Formula; Space group; Functional; Remark; Result
Rh3Sn; I4/mmm; r2SCAN; -; "mean Bader charge (Rh) -0.28 e; mean Bader charge (Sn) 0.84 e"
Sn2NaCl5; No. 58; r2SCAN+rVV10; -; "hole mass (along c) 0.75 m_e; hole mass (along b) 2.0 m_e; hole mass (along a) 2.2 m_e"
DyTbK2S4; No. 10; HSE06; 4f levels left out; theoretical least direct gap 3.20 eV
AlLuB4; No. 65; r2SCAN; -; "plasma frequency 4.30 eV; rms Fermi velocity 8.02 ×10⁵ m/s; resistivity times mean free path 22.6 ×10⁻¹⁶ Ω m²; lowest plasma frequency 3.09 eV; highest plasma frequency 5.82 eV; resistivity times mean free path along best axis 13.0 ×10⁻¹⁶ Ω m²"
InScLa2; No. 139; r2SCAN; -; "colour CIELAB (L*) 84; colour CIELAB (a*) 0.00; colour CIELAB (b*) 0.00; colour CIELAB (C*) 1"
Mg2Na2O3; No. 14; r2SCAN; -; "hole mass (at 7° from a) 1.9 m_e; hole mass (along b) 5.5 m_e; hole mass (at 7° from the normal to the ab plane) 11 m_e"
Ru3Mo; No. 187; r2SCAN; -; resistivity times mean free path along worst axis 6.85 ×10⁻¹⁶ Ω m²
HfWMn2; P4/mmm; r2SCAN; -; resistivity times mean free path along worst axis 18.0 ×10⁻¹⁶ Ω m²
Cu3Pd6Ni2; No. 2; r2SCAN; -; "magnetisation 0.24 T; spin polarisation at Fermi level -55 %"
C28H22Cl2N2; No. 2; r2SCAN + spin-orbit coupling; -; "valence spin splitting 0.00 meV; valence spin splitting coefficient α 0.00 eV Å; conduction spin splitting 0.00 meV; conduction spin splitting coefficient α 0.00 eV Å"
Pd5Sc3; No. 65; r2SCAN; -; "mean Bader charge (Sc) 1.63 e; mean Bader charge (Pd) -0.98 e"
Ba5Ge2Te2; No. 64; r2SCAN+rVV10; -; "electrons per atom (filled shells, Ba 5p) 6.0; band centre from the valence band top (filled shells, Ba 5p) -14.23 eV; electrons per atom (filled shells, Ge 4s) 1.7; band centre from the valence band top (filled shells, Ge 4s) -7.42 eV; electrons per atom (filled shells, Ge 4p) 4.0; band centre from the valence band top (filled shells, Ge 4p) -1.21 eV"